[HSE06] wurtzite zinc monoxide in P6_3mc, hexagonal, vacancy-silver pair (V_{Zn}–Ag_{Zn}), charge +1, spin 1, about C1 symmetry (remark: the ground state is unsure): integrated spin density summed over all Ag sites = 0.01 electrons, integrated spin density summed over all O sites = 1.96 electrons, integrated spin density summed over all Zn sites = 0.03 electrons